Calculated properties

PBE0-D3(BJ) run on gas-phase reaction Ni(PMe3)3 → Ni(PMe3)2 + PMe3 finished: Ni-P distance to the leaving ligand in the reactant = 2.112 Å, total Wiberg-Mayer bond order to the leaving ligand = 0.51, relaxed force constant of the bond that breaks = 171 N/m, Bader charge on the leaving ligand in the reactant = 0.03 e, electronic dissociation energy to unrelaxed fragments = 186 kJ/mol